DFT results

We ran r2SCAN+rVV10 on the P21/c phase of HfO2 (on a (111) polar-phase template at -2% epitaxial strain, each phase in its own minimum-energy orientation) (remark: the monoclinic phase is strongly distorted) and found that its average Bader charge of Hf is 2.73 e and its average Bader charge of O is -1.36 e. When monoclinic (P21/c) Hf0.5Zr0.5O2 (clamped to the polar phase's (011) plane at +3% biaxial strain, in its own lowest orientation, one quasi-random Hf16Zr16O64 cell) is calculated with r2SCAN+rVV10, the average Bader charge of Hf is 2.72 e, the average Bader charge of Zr is 2.68 e and the average Bader charge of O is -1.35 e. When polar orthorhombic (Pca21) HfO2 with N on 3.12% of the anion sites and compensating vacancies on 1.56% of the O sites (stress-free, Hf32O61N2 cell) is calculated with r2SCAN+rVV10, the average Bader charge of Hf is 2.71 e, the average Bader charge of O is -1.37 e and the average Bader charge of N is -1.74 e. When non-polar orthorhombic (Pbcn) HfO2 with N on 6.25% of the anion sites and compensating vacancies on 3.12% of the O sites (stress-free, Hf32O58N4 cell) is calculated with r2SCAN+rVV10, the average Bader charge of Hf is 2.70 e, the average Bader charge of O is -1.37 e and the average Bader charge of N is -1.71 e.